DFT results

## willemite-II Si3N4 (space group I-43d)
revPBE results
remark: doubtful: it includes the strain energy of another functional's geometry
energy relative to the P31c structure: 106.1 meV/atom